First-principles data

When the Y-Pt-Sn compound Y$_3$Pt$_{12}$Sn (P4/mmm) is calculated with r²SCAN, the density of states within about 0.4 eV of the Fermi energy is 0.572 states/eV per atom.